Computed values

SnGe in Cm
functional: DFT-r2SCAN
electronic DOS in a window of about ±0.4 eV centered on the Fermi energy: 0.072 states/eV per atom

SnPt2Se6, Pb substituting for Sn in a sheet, 1 in 4
functional: DFT-PBEsol
theoretical largest Eg near the Fermi energy: 1.270 eV
theoretical energy of the lowest unoccupied state relative to the highest occupied state: 1.270 eV

Cu2Bi2Sr2S4TeSe in Amm2
functional: DFT-HSE06
theoretical Eg: 1.50 eV

Pt3YAs in I4mm
functional: DFT-PBEsol
c33: 299.4 GPa
c44: 52.75 GPa
VRH Poisson's ratio: 0.359
longitudinal wave velocity of the polycrystalline aggregate: 4.202 km s⁻¹
S-wave velocity of the polycrystalline material: 1.968 km s⁻¹
Debye temperature from elastic wave velocities: 252.0 K

EuCuGa3 in I4mm, (100) surface, 8.4 Å film
functional: DFT-r2SCAN
remark: not the ground state
net magnetic moment μ: 1.44 Bohr magnetons per atom

CuYSi in P4/nmm, neutral Y vacancy, 24-atom simulation cell, with respect to the elemental phases
functional: DFT-r2SCAN
defect formation energy: 3.83 eV

AuAl in P4/nmm, (110) surface, 10.0 Å film
functional: DFT-HSE06
remark: doubtful: it includes the strain energy of another functional's geometry
surface energy γ: 0.49 J m⁻²

AlCuCa in P31m, Zn incorporated on the Al sublattice, 1-in-9 replacement
functional: DFT-r2SCAN
electronic DOS in a window of about ±0.4 eV centered on the Fermi energy: 0.506 states/eV per atom